We ran ωB97M(2) with measured sublimation enthalpies and rev-vdW-DF2's formation energy of the solid on the net deposition reaction MoBr₄ (g) + 8 SiH₂I₂ (g) -> MoSi₂ (s) + 4 SiI₄ (g) + 2 SiBr₂ (g) + 8 H₂ (g) (remark: the same calculation in ωB97M-V missed its lab check) and found that its 298 K reaction enthalpy is -1.66 eV.